Calculated properties

Pd3Al (I4/mcm, tetragonal) by r²SCAN+SOC => density of states within about 0.2 eV of the Fermi level 0.469 states/eV per atom
Ru5Ni3 (P3m1, trigonal), (11-20) face, film 5.3 angstroms in thickness by DFT-PBEsol => density of states within about 0.2 eV of the Fermi level 1.616 states/eV per atom, spin polarisation near the Fermi level -13.69 %, largest spin moment on one atom 0.489 μB
LaCu2, (110) surface slab, ~13 Å thick by DFT-PBEsol => density of states within about 0.2 eV of the Fermi level 0.704 states/eV per atom
AgCu (R-3m, rhombohedral) by vdW-DF-cx => density of states within about 0.2 eV of the Fermi level 0.276 states/eV per atom, mean Fermi velocity 12.65 10⁵ m/s
ZrPd2Al5, (100) surface slab, around 10 Å in thickness, indices relative to the ordered structure's axes, outermost Al exchanged for In by hybrid DFT (HSE06) (remark: doubtful) => density of states within about 0.2 eV of the Fermi level 0.314 states/eV per atom
IrGaGe2 (Cmcm) by WC => density of states within about 0.2 eV of the Fermi level 0.211 states/eV per atom
NiCu4 (I4/m, tetragonal), (110) face, film 7.9 angstroms in thickness by hybrid DFT (HSE06) => density of states within about 0.2 eV of the Fermi level 0.304 states/eV per atom
Ag7In3 (C2/m), (100) surface, 14.6 Å film by HISS (remark: doubtful) => density of states within about 0.2 eV of the Fermi level 0.292 states/eV per atom